DFT results

## Hg2SnSiSb4 (space group I-4, tetragonal)
r²SCAN results
remark: without LO-TO splitting
highest Γ-point phonon frequency: 314 cm⁻¹

## MnPb2 (space group I4/mcm)
MACE-MPA-0 (machine-learned potential) results
remark: without LO-TO splitting
highest Γ-point phonon frequency: 111 cm⁻¹